{"formula": "cubic Cs2RuZnC6N6", "sg": "No. 225", "xc": "HSE06+BSE", "binding energy E_bind of the lowest momentum-direct exciton [eV]": 1.728, "energy of the lowest optically active exciton [eV]": 4.652, "BSE refractive index at 589 nm": 1.852}
{"formula": "rhombohedral ordered Sr0.5Ca0.5F2", "sg": "No. 166", "xc": "HSE06+BSE", "binding energy E_bind of the lowest momentum-direct exciton [eV]": 1.249, "energy of the lowest optically active exciton [eV]": 7.971, "BSE refractive index at 589 nm": 1.531}